{"compound": "(2×2)-O/Ru(0001) (0.25 ML, hcp hollow)", "system": "surface Ru atom (bonded to 9 Ru, and to Cl of the adsorbate; 1.2 Å below the adsorbate-free surface's top heavy atom; one of 5 alike) beside reacted TiCl4 (split into Cl3Ti (on O and Ru) and Cl (on Ru)), at a coverage of 0.99/nm²", "method": "r2SCAN on r2SCAN+rVV10 geometries", "remark": "other products may be lower", "ground-state QTAIM charge of Ru [e]": 0.12, "Bader atomic charge q(Ru) in the core-hole final state, hole charge counted [e]": -0.18, "initial-state Ru 3d5/2 CLS range over like atoms (max − min) [eV]": 0.24}